First-principles data

NiFeO(PO4) in Pnma was studied in HSE06, where its HSE06 mean altermagnetic band splitting equals 0.0264 eV.
Within a test of r2SCAN+U's magnetic order (no splitting calculated), SrV3O8 in C2/m, monoclinic (remark: not an altermagnet) is found to have a HSE06 mean altermagnetic band splitting of 0.000 eV.
Within HSE06, terbium orthoferrite (TbFeO3) in Pnma, orthorhombic is found to have a HSE06 mean altermagnetic band splitting of 0.015 eV.
Within HSE06, SrLaZnRuO6 in P2_1, monoclinic is found to have a HSE06 mean altermagnetic band splitting of 0.022 eV.
TlFeO3 in Pnma was studied in HSE06, where its HSE06 mean altermagnetic band splitting equals 0.0263 eV.
Within a test of r2SCAN+U's magnetic order (no splitting calculated), K2Cu(CO3)2 in Fdd2, orthorhombic (remark: not an altermagnet) is found to have a HSE06 mean altermagnetic band splitting of 0.000 eV.
Within a test of r2SCAN's magnetic order (no splitting calculated), KNa2FeO3 in Pnma, orthorhombic (remark: not an altermagnet) is found to have a HSE06 mean altermagnetic band splitting of 0.000 eV.
Ca5V3O12 in Pnma, orthorhombic was studied in a test of r2SCAN's magnetic order (no splitting calculated) (remark: not an altermagnet), where its HSE06 mean altermagnetic band splitting equals 0.000 eV.